Simulation summary

* K4MgCl6 (space group #167): r2SCAN + SOC valence-band spin-splitting energy 0.00 meV, linear spin-splitting coefficient for holes 0.00 eV Å, energy separation of the spin-split conduction bands 0.00 meV, SOC-induced spin-splitting parameter α (conduction band) 0.00 eV Å
* Ca6Mg2Rh (space group #225): r²SCAN bare Drude plasma energy 3.53 eV, ħω of the lowest plasmon 9.42 eV, quasi-static Q_LSPR (−ε1/ε2) at 633 nm 1.7, solar absorptance of an opaque sample 27 %, daylight transmittance of a 10 nm film 58 %, absorptive part ε2 of the interband dielectric function averaged from 800 to 2500 nm 31
* Hf5O2N5 (space group #8): r²SCAN volume 11.6 Å^3/atom
* Zr4SnN2S (space group #187): r²SCAN principal EFG component Vzz at the S site 3.58 ×10²¹ V/m², EFG asymmetry (S) 0.00, magnitude of e²qQ/h at the S site 6.01 MHz, position of the highest-frequency peak in the sulfur NQR spectrum 3.01 MHz
* LiErS2 (space group R-3m): r²SCAN magnitude of e²qQ/h at the S site 0.458 MHz, position of the highest-frequency peak in the sulfur NQR spectrum 0.229 MHz
* GaAmO3 (space group P63/mmc): r²SCAN E_form -2.60 eV atom⁻¹
* SrCaCuSi3 (space group #69): r²SCAN product of resistivity and electron mean free path along the least favourable axis 117 ×10⁻¹⁶ Ω m²
* CaZrCu4Al2 (space group #187): r²SCAN bulk modulus K 82 GPa
* Cs4NaPu3Br12 (space group #229): r2SCAN+rVV10 dNN(Na–Br) 2.89 Å, dNN(Pu–Br) 2.89 Å, dNN(Cs–Br) 4.09 Å
* Fe3Pd2Pt (space group #65): r²SCAN product of resistivity and electron mean free path along the least favourable axis 9.22 ×10⁻¹⁶ Ω m², spin polarization of the current 41 %
* ZnSiAsP (space group #9): GW (G0W0@r2SCAN) theoretical min. direct gap 1.97 eV, quasiparticle weight at the valence band maximum 0.78, quasiparticle weight at the conduction band minimum 0.80, bandgap calculated with spin–orbit coupling (SOC) 1.95 eV, theoretical direct gap Eg,dir with spin-orbit coupling included 1.95 eV
* Sr2Ga3Si (space group #187): r²SCAN N(EF) 0.36 per eV per atom